Computed values

Q: What does r2SCAN+U give for NiFeHTeO6 in Pc?
A: The cell volume per atom is 9.9 A^3/atom.

Task: estimate the r2SCAN result for CoNdSb2 in P4/nmm, No. 129.
Answer: compression modulus 74 GPa

Q: What does r2SCAN give for BaBi2Fe3KMnO10 in Pmm2, No. 25?
A: The compression modulus is 117 GPa.

Q: What does r2SCAN give for InZr2TiN5 in Pnma?
A: The crystal density is 6.08 g/cc and the E_coh is 6.00 eV/atom.